Simulation summary

[HSE06 with spin–orbit coupling] SrBAsO5 in P3121, holes: S at carrier concentration 1e+18 cm⁻³ and T = 600 K = 727 uV/K, S at carrier concentration 1e+19 cm⁻³ and T = 600 K = 528 uV/K, S at carrier concentration 1e+20 cm⁻³ and T = 600 K = 329 uV/K, S at carrier concentration 1e+21 cm⁻³ and T = 600 K = 120 uV/K
[HSE06 with spin–orbit coupling] BiMgO(AsO4) in P-1, no. 2, p-type conduction: S at carrier concentration 1e+18 cm⁻³ and T = 600 K = 724 uV/K, S at carrier concentration 1e+19 cm⁻³ and T = 600 K = 526 uV/K, S at carrier concentration 1e+20 cm⁻³ and T = 600 K = 329 uV/K, S at carrier concentration 1e+21 cm⁻³ and T = 600 K = 141 uV/K
[HSE06 with spin–orbit coupling] YSnF7 in P2_1/c, no. 14, p-type conduction (remark: The holes are so heavy that they may hop rather than move in bands, which the calculation assumes): S at carrier concentration 1e+18 cm⁻³ and T = 600 K = 819 uV/K, S at carrier concentration 1e+19 cm⁻³ and T = 600 K = 621 uV/K, S at carrier concentration 1e+20 cm⁻³ and T = 600 K = 422 uV/K, S at carrier concentration 1e+21 cm⁻³ and T = 600 K = 224 uV/K
[r2SCAN with spin–orbit coupling] zinc germanium arsenide in P-4m2, no. 115, conduction electrons (remark: The undoped crystal's own electrons and holes change the coefficient by 10 μV/K or more up to 10¹⁹ per cm³ at 300 K, up to 10²⁰ at 600 K and up to 10²⁰ at 900 K, and the second set's often at heavier doping and lower temperature too. Those values hang on the overlap, and on giving electrons and holes the same relaxation time. r2SCAN can close a real gap): S at carrier concentration 1e+18 cm⁻³ and T = 600 K = -8 uV/K, S at carrier concentration 1e+19 cm⁻³ and T = 600 K = -15 uV/K, S at carrier concentration 1e+20 cm⁻³ and T = 600 K = -61 uV/K
[r2SCAN with spin–orbit coupling] β-gold monoselenide, conduction electrons (remark: The undoped crystal's own electrons and holes change the coefficient by 10 μV/K or more up to 10²⁰ per cm³ at 300 K, up to 10²⁰ at 600 K and up to 10²⁰ at 900 K, and the second set's often at heavier doping and lower temperature too. Those values hang on the overlap, and on giving electrons and holes the same relaxation time. r2SCAN can close a real gap. HSE06 gives these bands a gap of 0.15 eV): S at carrier concentration 1e+18 cm⁻³ and T = 600 K = -33 uV/K, S at carrier concentration 1e+19 cm⁻³ and T = 600 K = -38 uV/K, S at carrier concentration 1e+20 cm⁻³ and T = 600 K = -77 uV/K, S at carrier concentration 1e+21 cm⁻³ and T = 600 K = -40 uV/K
[r2SCAN with spin–orbit coupling] ZnMoTeO6 in P2_12_12, no. 18, p-type conduction: S at carrier concentration 1e+18 cm⁻³ and T = 600 K = 829 uV/K, S at carrier concentration 1e+19 cm⁻³ and T = 600 K = 631 uV/K, S at carrier concentration 1e+20 cm⁻³ and T = 600 K = 432 uV/K, S at carrier concentration 1e+21 cm⁻³ and T = 600 K = 232 uV/K
[HSE06 hybrid DFT] samarium niobate in C2/c, no. 15, p-type conduction: S at carrier concentration 1e+18 cm⁻³ and T = 600 K = 742 uV/K, S at carrier concentration 1e+19 cm⁻³ and T = 600 K = 544 uV/K, S at carrier concentration 1e+20 cm⁻³ and T = 600 K = 349 uV/K, S at carrier concentration 1e+21 cm⁻³ and T = 600 K = 172 uV/K
[HSE06 with spin–orbit coupling] barium zirconium borate in R-3c, no. 167, p-type conduction: S at carrier concentration 1e+18 cm⁻³ and T = 600 K = 728 uV/K, S at carrier concentration 1e+19 cm⁻³ and T = 600 K = 530 uV/K, S at carrier concentration 1e+20 cm⁻³ and T = 600 K = 333 uV/K, S at carrier concentration 1e+21 cm⁻³ and T = 600 K = 146 uV/K
[r2SCAN with spin–orbit coupling] Ca2(PO4)Cl in Pbcm, holes: S at carrier concentration 1e+18 cm⁻³ and T = 600 K = 750 uV/K, S at carrier concentration 1e+19 cm⁻³ and T = 600 K = 552 uV/K, S at carrier concentration 1e+20 cm⁻³ and T = 600 K = 354 uV/K, S at carrier concentration 1e+21 cm⁻³ and T = 600 K = 160 uV/K
[HSE06 with spin–orbit coupling] Li2C2O4 in P21/c, holes: S at carrier concentration 1e+18 cm⁻³ and T = 600 K = 848 uV/K, S at carrier concentration 1e+19 cm⁻³ and T = 600 K = 649 uV/K, S at carrier concentration 1e+20 cm⁻³ and T = 600 K = 451 uV/K, S at carrier concentration 1e+21 cm⁻³ and T = 600 K = 251 uV/K
[HSE06 with spin–orbit coupling] YSbS3 in P2_1/m, no. 11, p-type conduction: S at carrier concentration 1e+18 cm⁻³ and T = 600 K = 567 uV/K, S at carrier concentration 1e+19 cm⁻³ and T = 600 K = 371 uV/K, S at carrier concentration 1e+20 cm⁻³ and T = 600 K = 193 uV/K, S at carrier concentration 1e+21 cm⁻³ and T = 600 K = 64 uV/K
[r2SCAN with spin–orbit coupling] monoclinic terbium oxyhydroxide, conduction electrons: S at carrier concentration 1e+18 cm⁻³ and T = 600 K = -487 uV/K, S at carrier concentration 1e+19 cm⁻³ and T = 600 K = -292 uV/K, S at carrier concentration 1e+20 cm⁻³ and T = 600 K = -121 uV/K, S at carrier concentration 1e+21 cm⁻³ and T = 600 K = -67 uV/K
[HSE06 with spin–orbit coupling] Heusler Ru2TiSn in Fm-3m, holes: S at carrier concentration 1e+18 cm⁻³ and T = 600 K = 470 uV/K, S at carrier concentration 1e+19 cm⁻³ and T = 600 K = 300 uV/K, S at carrier concentration 1e+20 cm⁻³ and T = 600 K = 124 uV/K
[HSE06 with spin–orbit coupling] ScRh3C in Pm-3m, holes: S at carrier concentration 1e+18 cm⁻³ and T = 600 K = 39 uV/K, S at carrier concentration 1e+19 cm⁻³ and T = 600 K = 45 uV/K, S at carrier concentration 1e+20 cm⁻³ and T = 600 K = 97 uV/K, S at carrier concentration 1e+21 cm⁻³ and T = 600 K = 99 uV/K
[r2SCAN with spin–orbit coupling] LaBiO4 in C2/c, no. 15, p-type conduction (remark: The undoped crystal's own electrons and holes change the coefficient by 10 μV/K or more up to 10¹⁸ per cm³ at 900 K, and the second set's often at heavier doping and lower temperature too. Those values hang on the gap, and on giving electrons and holes the same relaxation time. r2SCAN usually makes a gap too narrow. HSE06 gives these bands a gap of 2.49 eV): S at carrier concentration 1e+18 cm⁻³ and T = 600 K = 829 uV/K, S at carrier concentration 1e+19 cm⁻³ and T = 600 K = 631 uV/K, S at carrier concentration 1e+20 cm⁻³ and T = 600 K = 433 uV/K, S at carrier concentration 1e+21 cm⁻³ and T = 600 K = 242 uV/K
[HSE06 with spin–orbit coupling] MgSiAsP in Cc, electrons: S at carrier concentration 1e+18 cm⁻³ and T = 600 K = -450 uV/K, S at carrier concentration 1e+19 cm⁻³ and T = 600 K = -257 uV/K, S at carrier concentration 1e+20 cm⁻³ and T = 600 K = -106 uV/K
[r2SCAN with spin–orbit coupling] Ba2Sr2Bi2S in I4/mmm, no. 139, conduction electrons (remark: The undoped crystal's own electrons and holes change the coefficient by 10 μV/K or more up to 10¹⁸ per cm³ at 600 K and up to 10¹⁹ at 900 K, and the second set's often at heavier doping and lower temperature too. Those values hang on the gap, and on giving electrons and holes the same relaxation time. r2SCAN usually makes a gap too narrow. HSE06 gives these bands a gap of 0.60 eV): S at carrier concentration 1e+18 cm⁻³ and T = 600 K = -393 uV/K, S at carrier concentration 1e+19 cm⁻³ and T = 600 K = -251 uV/K, S at carrier concentration 1e+20 cm⁻³ and T = 600 K = -103 uV/K
[r2SCAN with spin–orbit coupling] lanthanum rhodate in Pnma, no. 62, p-type conduction (remark: The undoped crystal's own electrons and holes change the coefficient by 10 μV/K or more up to 10¹⁸ per cm³ at 600 K and up to 10¹⁹ at 900 K, and the second set's often at heavier doping and lower temperature too. Those values, of which some even have their sign reversed, hang on the gap, and on giving electrons and holes the same relaxation time. r2SCAN usually makes a gap too narrow. HSE06 gives these bands a gap of 2.12 eV): S at carrier concentration 1e+18 cm⁻³ and T = 600 K = 656 uV/K, S at carrier concentration 1e+19 cm⁻³ and T = 600 K = 529 uV/K, S at carrier concentration 1e+20 cm⁻³ and T = 600 K = 336 uV/K, S at carrier concentration 1e+21 cm⁻³ and T = 600 K = 166 uV/K
[r2SCAN with spin–orbit coupling] Y2Hf2O5Se2 in I4/mmm, no. 139, conduction electrons: S at carrier concentration 1e+18 cm⁻³ and T = 600 K = -640 uV/K, S at carrier concentration 1e+19 cm⁻³ and T = 600 K = -442 uV/K, S at carrier concentration 1e+20 cm⁻³ and T = 600 K = -246 uV/K, S at carrier concentration 1e+21 cm⁻³ and T = 600 K = -69 uV/K
[r2SCAN with spin–orbit coupling] potassium hexahydroxoplumbate(IV) in R-3, no. 148, conduction electrons: S at carrier concentration 1e+18 cm⁻³ and T = 600 K = -495 uV/K, S at carrier concentration 1e+19 cm⁻³ and T = 600 K = -300 uV/K, S at carrier concentration 1e+20 cm⁻³ and T = 600 K = -126 uV/K
[HSE06 with spin–orbit coupling] lithium tetrachloroaluminate in P2_1/c, no. 14, p-type conduction (remark: The holes are so heavy that they may hop rather than move in bands, which the calculation assumes): S at carrier concentration 1e+18 cm⁻³ and T = 600 K = 831 uV/K, S at carrier concentration 1e+19 cm⁻³ and T = 600 K = 633 uV/K, S at carrier concentration 1e+20 cm⁻³ and T = 600 K = 434 uV/K, S at carrier concentration 1e+21 cm⁻³ and T = 600 K = 236 uV/K
[HSE06 with spin–orbit coupling] KYSiS4 in P2_1, no. 4, p-type conduction: S at carrier concentration 1e+18 cm⁻³ and T = 600 K = 732 uV/K, S at carrier concentration 1e+19 cm⁻³ and T = 600 K = 534 uV/K, S at carrier concentration 1e+20 cm⁻³ and T = 600 K = 336 uV/K, S at carrier concentration 1e+21 cm⁻³ and T = 600 K = 145 uV/K
[r2SCAN with spin–orbit coupling] brownmillerite-type Sr2In2O5, p-type conduction: S at carrier concentration 1e+18 cm⁻³ and T = 600 K = 597 uV/K, S at carrier concentration 1e+19 cm⁻³ and T = 600 K = 398 uV/K, S at carrier concentration 1e+20 cm⁻³ and T = 600 K = 201 uV/K, S at carrier concentration 1e+21 cm⁻³ and T = 600 K = 38 uV/K
[HSE06 with spin–orbit coupling] Zn3Sb2 in C2/m, electrons: S at carrier concentration 1e+18 cm⁻³ and T = 600 K = -49 uV/K, S at carrier concentration 1e+19 cm⁻³ and T = 600 K = -85 uV/K, S at carrier concentration 1e+20 cm⁻³ and T = 600 K = -51 uV/K